Computed values

| Compound | Space group | System | Theory | Remark | Result |
|---|---|---|---|---|---|
| Ta2NbC3 | I4/mmm | +3% shear strain between [100] and [001] | PBEsol | - | DOS within ~0.2 eV of E_F 0.278 states/eV per atom; strain-induced change in total energy 5.863 meV/atom; shearing stress 5.642 GPa |
| NbWMoC₃ | P-6m2 | P-6m2 order with 0% unlike pairs | r2SCAN | doubtful: it includes the strain energy of another functional's geometry | ΔE vs. P3m1 order 11.87 meV/atom |
| SnSi₂O₆ | C222 | - | PBEsol | - | calculated direct gap E_g,dir 3.442 eV |
| Fe₄CoNi | Amm2 | - | MACE-MPA-0 (machine-learned potential) | - | formation enthalpy 0.0 eV atom⁻¹ |
| Ga₂B₃N₃P₂ | Cm | on the lattice of Al2B3N3P2 | r2SCAN | - | reciprocal of the direction-averaged inverse hole effective mass 0.368 m_e |
| SnZnSe₂ | P4mm | at 2 GPa | PBE+D3(BJ) | - | cell parameter a 4.989 Å; lattice parameter c 11.31 Å; theoretical density 6.053 g/cm^3; average nearest-neighbour interatomic distance 2.646 Å; average nearest-neighbor distance at the 4-coordinate Se site 2.679 Å |
| Y₂PdInSi₄ | P4/mmm | - | PBE+SOC | - | DOS within ~0.2 eV of E_F 0.458 states/eV per atom |
| Sb₄S₃SeTe₂ | - | nanosheet, -2.4% uniaxial strain in its plane, at right angles to a shortest lattice vector | PBEsol | doubtful | E_vac − E_CBM 4.5 eV |